α-Mn-type Re24Ti5 was studied in r²SCAN, where its interband ε_2 at 0.5 eV equals 77, its interband ε_2 at 0.75 eV equals 53, its interband ε_2 at 1 eV equals 54, its interband ε_2 at 1.25 eV equals 44, its interband ε_2 at 1.5 eV equals 40 and its interband ε_2 at 2 eV equals 41.
Within r²SCAN, Ga4AgRhY2 (Amm2) is found to have an interband ε_2 at 0.5 eV of 43, an interband ε_2 at 0.75 eV of 30, an interband ε_2 at 1 eV of 31, an interband ε_2 at 1.25 eV of 28, an interband ε_2 at 1.5 eV of 23 and an interband ε_2 at 2 eV of 19.
Within r²SCAN, Ag2Au2Zn3 (C2/m) is found to have an interband ε_2 at 0.5 eV of 123, an interband ε_2 at 0.75 eV of 50, an interband ε_2 at 1 eV of 29, an interband ε_2 at 1.25 eV of 17, an interband ε_2 at 1.5 eV of 11 and an interband ε_2 at 2 eV of 12.
Al2Pd3Y (P6/mmm) was studied in r²SCAN, where its interband ε_2 at 0.5 eV equals 41, its interband ε_2 at 0.75 eV equals 34, its interband ε_2 at 1 eV equals 28, its interband ε_2 at 1.25 eV equals 20, its interband ε_2 at 1.5 eV equals 15 and its interband ε_2 at 2 eV equals 10.
Within r²SCAN, NiCaBa3 (Pm-3m) is found to have an interband ε_2 at 0.5 eV of 33, an interband ε_2 at 0.75 eV of 37, an interband ε_2 at 1 eV of 27, an interband ε_2 at 1.25 eV of 23, an interband ε_2 at 1.5 eV of 14 and an interband ε_2 at 2 eV of 9.8.
Ga3Cu4PdSr2 (P-4m2) was studied in r²SCAN, where its interband ε_2 at 0.5 eV equals 92, its interband ε_2 at 0.75 eV equals 56, its interband ε_2 at 1 eV equals 31, its interband ε_2 at 1.25 eV equals 19, its interband ε_2 at 1.5 eV equals 15 and its interband ε_2 at 2 eV equals 11.
Within r²SCAN, Al3Ga2Y2 (C2/m) is found to have an interband ε_2 at 0.5 eV of 63, an interband ε_2 at 0.75 eV of 46, an interband ε_2 at 1 eV of 32, an interband ε_2 at 1.25 eV of 30, an interband ε_2 at 1.5 eV of 30 and an interband ε_2 at 2 eV of 27.
Within r²SCAN, Pb2Ag5O6 (P-31m) is found to have an interband ε_2 at 0.5 eV of 0.00, an interband ε_2 at 0.75 eV of 0.01, an interband ε_2 at 1 eV of 0.11, an interband ε_2 at 1.25 eV of 1.3, an interband ε_2 at 1.5 eV of 1.6 and an interband ε_2 at 2 eV of 3.0.
Within r²SCAN, Ti4Mn3Al (P4/mmm) is found to have an interband ε_2 at 0.5 eV of 35, an interband ε_2 at 0.75 eV of 29, an interband ε_2 at 1 eV of 33, an interband ε_2 at 1.25 eV of 33, an interband ε_2 at 1.5 eV of 31 and an interband ε_2 at 2 eV of 26.
Within r²SCAN, Rh4SiSb3 (Pm) is found to have an interband ε_2 at 0.5 eV of 22, an interband ε_2 at 0.75 eV of 13, an interband ε_2 at 1 eV of 14, an interband ε_2 at 1.25 eV of 17, an interband ε_2 at 1.5 eV of 18 and an interband ε_2 at 2 eV of 22.
Within r²SCAN, PdIrRh6 (P4/mmm) is found to have an interband ε_2 at 3 eV of 16 and an interband ε_2 at 5 eV of 4.1.
Within r²SCAN, In3Pd2Ca2 (C2/m) is found to have an interband ε_2 at 0.5 eV of 76, an interband ε_2 at 0.75 eV of 50, an interband ε_2 at 1 eV of 37, an interband ε_2 at 1.25 eV of 25, an interband ε_2 at 1.5 eV of 20 and an interband ε_2 at 2 eV of 13.
Cu3AsSe4 (P-43m) was studied in r²SCAN, where its interband ε_2 at 3 eV equals 7.5 and its interband ε_2 at 5 eV equals 6.9.
Sn2Al3AgCa3 (P-62m) was studied in r²SCAN, where its interband ε_2 at 3 eV equals 14 and its interband ε_2 at 5 eV equals 4.9.
Al7Ag2Sc3 (R-3m) was studied in r²SCAN, where its interband ε_2 at 3 eV equals 17 and its interband ε_2 at 5 eV equals 8.6.
Ta5NbW4 (P4/mmm) was studied in r²SCAN, where its interband ε_2 at 0.5 eV equals 76, its interband ε_2 at 0.75 eV equals 26, its interband ε_2 at 1 eV equals 18, its interband ε_2 at 1.25 eV equals 17, its interband ε_2 at 1.5 eV equals 17 and its interband ε_2 at 2 eV equals 15.
Within r²SCAN, Y2Ni2In (P4/mbm) is found to have an interband ε_2 at 3 eV of 11 and an interband ε_2 at 5 eV of 6.5.
Within r²SCAN+rVV10, IrBa2Si (R3m) is found to have an interband ε_2 at 3 eV of 4.9 and an interband ε_2 at 5 eV of 3.5.
Zr2Pt9Al (P4/mmm) was studied in r²SCAN, where its interband ε_2 at 0.5 eV equals 20, its interband ε_2 at 0.75 eV equals 27, its interband ε_2 at 1 eV equals 25, its interband ε_2 at 1.25 eV equals 23, its interband ε_2 at 1.5 eV equals 30 and its interband ε_2 at 2 eV equals 34.
Rh8Ru (I4/mmm) was studied in r²SCAN, where its interband ε_2 at 3 eV equals 18 and its interband ε_2 at 5 eV equals 4.0.
Within r²SCAN, Sc2ZrZn2 (P4/mbm) is found to have an interband ε_2 at 3 eV of 9.9 and an interband ε_2 at 5 eV of 5.9.
GaZnCa2 (Fm-3m) was studied in r²SCAN, where its interband ε_2 at 3 eV equals 6.9 and its interband ε_2 at 5 eV equals 4.7.
Within r²SCAN, Hf2AsP (P6_3/mmc) is found to have an interband ε_2 at 3 eV of 10 and an interband ε_2 at 5 eV of 10.
Within r²SCAN, Rh2NpGe2 (I4/mmm) is found to have an interband ε_2 at 0.5 eV of 38, an interband ε_2 at 0.75 eV of 39, an interband ε_2 at 1 eV of 30, an interband ε_2 at 1.25 eV of 24, an interband ε_2 at 1.5 eV of 20 and an interband ε_2 at 2 eV of 16.